Computed values

When cyclo[CCHCH(O)CHCH] adsorbed on Ru(10-11) is calculated with r²SCAN+rVV10//rev-vdW-DF2 (remark: the same calculation in rev-vdW-DF2 missed its lab check), the formation energy (gas-phase references: H₂O, CH₄, H₂) is 4.95 eV.
When RuH₂(PF₃)₂/RuSi(110) (CsCl-type, Ru/Si-terminated) is calculated with optB88-vdW//rev-vdW-DF2 (remark: the same calculation in rev-vdW-DF2 missed its lab check), the formation energy relative to Ru(s), HF(g), PH₃(g) and H₂(g) is -5.57 eV.
When amorphous Ga₂O₃ with one O atom replaced by N (at an O site originally bonded to Ga at 1.86 Å, Ga at 1.94 Å, Ga at 2.05 Å, Ga at 2.08 Å, Fermi level at the conduction band minimum, against ½N2 and ½O2) is calculated with HISS (remark: a learned potential made the glass; not checked against measurements, and a related check on crystals missed; a single hole may be bound too weakly; one site in one model), the defect formation energy, q = 0 is 4.85 eV.
When CH₃C(C)(CH₂)NH₂* on Co(0001) is calculated with r²SCAN+rVV10//rev-vdW-DF2 (remark: the same calculation in rev-vdW-DF2 missed its lab check), the formation energy (gas-phase references: CH₄, NH₃, H₂) is 4.30 eV.